First-principles data

At the PBE level, Sn<sub>2</sub>Mn<sub>4</sub>La (space group I4/mcm) shows a net moment of 1.0 μB/atom.

At the r²SCAN level, CdMn2GeO5 (space group P4/nmm) shows a net moment of 0.0 μB/atom.

At the PBEsol level, rock-salt HoAs (ε<sub>biax</sub> = -1.5% in the (110) plane) (remark: not the ground state) shows a net moment of 1.9 μB/atom.

At the LDA level, CoCu (space group P-6m2) (+2.25% biaxial strain in the (10-10) plane, other dimensions held) shows a net moment of 0.7 μB/atom.

At the r²SCAN level, ordered Mo<sub>0.5</sub>W<sub>0.5</sub>Sb (space group P-3m1) shows a net moment of 0.0 μB/atom.

At the LDA level, Cu<sub>2</sub>Ag<sub>3</sub>Co (space group P4mm) shows a net moment of 0.3 μB/atom.

According to PBEsol, CoMgO<sub>2</sub> (space group Pmn2<sub>1</sub>) (+2% (010) biaxial strain, out-of-plane dimension fixed) has a net moment of 0.8 μB/atom.

At the PBEsol level, Fe<sub>3</sub>GeS<sub>4</sub>O (space group P-6m2) (ε<sub>biax</sub> = +2.4% in the (0001) plane) shows a net moment of 1.3 μB/atom.